compound  symmetry  system  theory  remark  mean electron effective mass [electron masses]  experiment
BaReF6  R-3m  -  DFT-r2SCAN  doubtful  4.17  -
hexagonal diamond Si  P63/mmc  -  GFN1-xTB (tight binding)  doubtful  0.34  Si (phase not stated): electron mass 0.19 m_e (light electrons (smaller of two masses))
C₁₆H₁₀ZnN₄O₂  P-1, #2  -1.2% uniaxial strain along [100]  rVV10  doubtful: the cell isn't fully relaxed  5.29  -
Ga₂SeS  P2/m, #10  +0.5% uniaxial strain along [010]  DFT-PBEsol  -  0.35  -
Mg₂MoO₅ (magnesium molybdenum oxide)  Cmcm, #63  at 15 GPa  DFT-r2SCAN  -  1.25  -
C₁₄H₁₂F₁₂I₂N₂  P-1, #2  at 2 GPa  HSE06+D3(BJ)  doubtful  4.64  -
AlInCu₂S₂Se₂  P1, #1  -  PBEsol+D3(BJ)  -  0.10  -
CaFeCl5  C2/c  -  DFT-HSE06  not the ground state; doubtful  1.00  -
Pb₂CdBeTe₄ (lead cadmium beryllium telluride)  P3m1, #156  -  DFT-r2SCAN  -  0.58  -
Cs2PtC6N6  P-31m  -  sX-LDA  -  3.92  -
CuAuAl₂S₄ (copper gold aluminum sulfide)  I-4, #82  at 2 GPa  MVS  -  0.25  -
AuBa₂O₂I  R-3m, #166  -  MGGAC  -  0.63  -
BeLiNaGeSe₄  I-4, #82  -0.5% uniaxial strain along [001]  DFT-PBEsol  -  0.65  -
CaGa2SiO6  Cc  -  DFT-r2SCAN  -  0.38  -
Li₂BaSnO₄ (lithium barium tin oxide)  I-42m, #121  -  PBEsol+D3(BJ)  -  0.46  -
Al₃InBP₅  Cm, #8  -  DFT-r2SCAN  -  0.43  -